calcium metaborate dihydrate [C2/c] by r²SCAN => elastic constant C$_{44}$ 63.0 GPa, elastic constant C$_{55}$ 20.6 GPa, elastic constant C$_{66}$ 44.6 GPa, elastic constant C$_{15}$ -12.6 GPa, elastic constant C$_{25}$ -8.0 GPa, elastic constant C$_{35}$ 11.1 GPa